* wurtzite zinc(II) oxide, (Li_Zn + V_O) complex, charge 0, spin 1/2, about Cs symmetry, nucleus: O with 4 Zn at 1.94 to 1.99 Å, 1.94 Å from the atom with the most spin, mean of 2 alike, the higher in isotropic coupling's size of 2 such: r2SCAN on HSE06 geometries (remark: this charge is never the stable one; in a test radical the isotropic part was over 25% off the all-electron value) isotropic ¹⁷O hyperfine coupling a -24.2 MHz, axial ¹⁷O hyperfine coupling b (A∥ = a + 2b) -5.44 MHz
* amorphous ternary oxide containing gallium and zinc in a mole ratio of 1 to 1, O atom (bonded to 2 Ga and 1 Zn; 3.45 Å from the defect) at an O vacancy (charge 0; the missing O was bonded to 2 Ga and 1 Zn; nearest metals Zn at 1.4 Å, Ga at 1.7 Å, Ga at 3.0 Å, Ga at 3.1 Å and Ga at 3.4 Å): r2SCAN meta-GGA (remark: not checked against measurements; a learned potential made the glass; with the core hole its sign may differ) initial-state O 1s binding-energy shift (relative to its element's mean in the defect-free film) -0.07 eV, initial-state O 1s binding-energy shift (relative to the same atom without the defect) -0.31 eV
* wurtzite aluminum nitride (P63mc), (Sc_Al + V_N) complex, charge -1, spin 1, about Cs symmetry, nucleus: Al with 3 N at 1.91 to 1.93 Å, 2.82 Å from the atom with the most spin: DD-PBE0 on HSE06 geometries quadrupole coupling eQVzz/h of ²⁷Al 3.81 MHz, net spin on the atom (in its Voronoi cell) 0.246 electrons
* freestanding (110)-oriented rutile SnO2 (P42/mnm) film 6 cation layers thick, 1 Ti (on Sn) per 43 Å² 2×1 cell, clean faces, dopants in the first cation layer: r2SCAN on r2SCAN+rVV10 geometries (remark: not checked against measurements) solution energy (taking up rutile TiO2 and giving off rutile SnO2) -0.275 eV per Ti, change on doping in the vacuum-level step (face near the dopants minus far face) -0.60 eV